Simulation summary

1. V3CoIr2 (C2/m): r²SCAN (remark: doubtful: the cell and its end members may not have kept one structure) alloy formation enthalpy from the P4/mmm parent compounds VIr and VCo -5.709 meV per atom